Compound & Symmetry & Case & Method & Remark & Electron band mass [m_0] \\
\hline
CsNa2Cl3 & P-3m1 & - & AK13 & - & 1.04 \\
C18H10S4 & P-1 & at 8 GPa & rVV10 & - & 0.54 \\
KVBr6 & F-43m & - & TASK & doubtful & 2.25 \\
Ca3HfMn2O9 & P-3m1 & - & TASK & doubtful & 0.67 \\
Cd3BeS2Te2 & Pm & -1.5% biaxial strain in the (001) plane & r²SCAN & - & 0.17 \\
C18H10Cl2O2S2 & P-1 & - & r2SCAN+D3(BJ) & doubtful & 5.53 \\
MgHg2Te3 & Cc & - & r²SCAN & - & 0.06 \\
KZn2I5 & C2 & - & r²SCAN & - & 0.38 \\